{"compound": "Li3Ge (lithium germanide)", "space_group": "No. 194", "method": "r²SCAN, for the best-conducting or the mean polarisation", "remark": "above a zero of ε1 at 2.19 eV that is too damped to count", "energy of the first plasmon for the polarisation of highest conductivity or averaged over polarisations [eV]": 4.50}
{"compound": "PdAl", "space_group": "P213", "method": "r²SCAN, for the best-conducting or the mean polarisation", "remark": "above a zero of ε1 at 0.62 eV that is too damped to count", "energy of the first plasmon for the polarisation of highest conductivity or averaged over polarisations [eV]": 18.91}